Calculated properties

When a surface Co atom (bonded to 9 Co, and to Si and I of the adsorbate; 0.1 Å above the adsorbate-free surface's top heavy atom; one of 2 alike) beside reacted SiI4 (split into Si (on Co) and 4 × I (on Co)) on adsorbate-free Co (0001) facet (θ = 1.19 nm⁻²) is calculated with PBEsol ΔSCF on r2SCAN+rVV10 geometries (remark: its lab check passed, but had no case like this; its calibration, in a metal, may not carry over; other products may be lower; about the mean of a spin-split line), the Co 2p3/2 binding energy (referenced to the Fermi level, calibrated to one measured line) is 778.17 eV.